Calculated properties

| Crystal | Space group | Case | Method | Remark | Result |
|---|---|---|---|---|---|
| Ag$_{6}$Cu | R-3 | (10-11) facet, t$_{film}$ = 14.2 Å | HSE | - | computed band-gap energy 0.00 eV |
| NiCuAl$_{2}$ | Fm-3m | (110) facet, t$_{film}$ = 8.2 Å | vdW-DF2 | doubtful: it includes the strain energy of another functional's geometry | surface formation energy 0.75 J m-2 |
| HfS$_{2}$Br$_{2}$ | - | Te$_{S}$ center (site 2 of 2) in a sheet, on 1 of 12 sublattice sites | TASK | - | ionisation energy 6.13 eV |
| Sc5CoZn4 | P4/mmm | Hg substituting for Zn (8-fold site), 1 in 16 | SOGGA | - | density of electronic states g(E) within roughly 0.4 eV on either side of the Fermi level 0.778 states/eV per atom; spin polarization near E$_{F}$ 0.77 %; largest atomic spin magnetic moment 0.777 μ_B |
| Sc$_{2}$GeTe | P6$_{3}$/mmc | (11-20) facet, t$_{film}$ = 4.0 Å | r2SCAN+rVV10 | - | electron affinity (EA) 4.48 eV |
| Fe$_{3}$Co$_{2}$ | P4/mmm | (110) facet, t$_{film}$ = 5.9 Å | GGA-PBEsol | - | work function φ 4.97 eV |
| CuAg$_{3}$Al$_{4}$O$_{8}$ | R-3m | - | r2SCAN+D4 | - | directionally averaged hole effective mass (harmonic mean) 0.958 m0; highest Γ-point phonon frequency of the simulation cell 735.6 cm^-1; alloy formation enthalpy from the R-3m parent compounds CuAlO$_{2}$ and AgAlO$_{2}$ 12.00 meV/atom |
| Cr$_{2}$MoVN$_{4}$ | P-6m2 | Al$_{Cr}$ center, dopant: Al, 25% | HSE | - | density of electronic states g(E) within roughly 0.4 eV on either side of the Fermi level 0.261 states/eV per atom |
| CoAgAl$_{3}$ | P3m1 | Sn$_{Al}$ center (8-fold site), on 1 of 18 sublattice sites | HSE | - | density of electronic states g(E) within roughly 0.4 eV on either side of the Fermi level 0.205 states/eV per atom |
| SrPd$_{2}$Ga | P6$_{3}$/mmc | - | SevenNet-l3i5 (machine-learned potential) | - | incompressibility 61 GPa |
| BrCl | Cmcm | Va$_{Cl}^{0}$ center, 32-site supercell | rev-vdW-DF2 | - | net μ$_{spin}$ per cell 0.993 μ_B; largest atomic spin magnetic moment 0.143 μ_B |
| FeSeO$_{4}$ | Pmn2$_{1}$ | - | BEEF-vdW | not the ground state | total magnetic moment per atom 0.67 Bohr magnetons per atom |
| MgAgBi | - | (110) film, about 12 Å thick | optB88-vdW | - | computed band-gap energy 0.00 eV |
| NiAg$_{3}$Cu$_{2}$Al$_{8}$ | Pm | - | EAM (force field) | doubtful: it relaxed to a cell whose proportions differ from the given one's by over 8% | incompressibility 109 GPa |
| Cr$_{2}$GaC MAX phase | P6$_{3}$/mmc | Ca$_{Cr}$ center, on 1 of 16 sublattice sites | MACE-MPA-0 (machine-learned potential) | - | ΔE$_{sub}$ 1.75 eV |
| RbUAuTe$_{3}$ | Cmcm | (110) facet, t$_{film}$ = 4.2 Å | PET-OMat-S (machine-learned potential) | - | surface formation energy 0.39 J m-2 |
| RhPtPd$_{4}$ | C2/m | - | PET-MAD-S 1.6 (machine-learned potential) | without LO-TO splitting | highest Γ-point phonon frequency 223 cm^-1 |
| LiSr$_{4}$TaNb$_{2}$O$_{12}$ | I4/mmm | - | MACE-MPA-0 (machine-learned potential) | doubtful: the cell and its end members may not have kept one structure | alloy formation enthalpy from the Im-3m parent compounds LiSr$_{4}$Ta$_{3}$O$_{12}$ and LiSr$_{4}$Nb$_{3}$O$_{12}$ -0.380 meV/atom |
| TiMoMn$_{4}$ | F-43m | Va$_{Ti}^{0}$ center, 24-atom supercell, referenced to the pure elements | DFT-LDA | doubtful: it includes the strain energy of another functional's geometry | defect formation enthalpy ΔH$_{f}$ 4.10 eV |
| Y$_{4}$SiSb$_{2}$ | I-42d | Pb$_{Sb}$ center, on 1 of 8 sublattice sites | GGA-PBEsol | - | density of electronic states g(E) within roughly 0.4 eV on either side of the Fermi level 0.754 states/eV per atom |
| Pb4Sn3Te7 | P-1 | neutral O interstitial, 28-atom cell, from the pure elements | SevenNet-l3i5 (machine-learned potential) | - | defect formation enthalpy ΔH$_{f}$ -0.90 eV |
| MoReS$_{4}$ | Pmmn | - | DFT-LDA | - | density of electronic states g(E) within roughly 0.4 eV on either side of the Fermi level 0.447 states/eV per atom |
| TiSn3S6Se2 | P-3m1 | neutral Sn vacancy (next to 3 S and 3 Se), 36-atom cell | DD-RSH-CAM | - | computed largest energy gap near the Fermi level 1.452 eV; computed energy gap between occupied and unoccupied states 1.452 eV |
| Mg3BN3 | P63/m | (0001) surface, 6.7 Å film | MVS | - | computed E$_{g}$ (direct) 2.854 eV |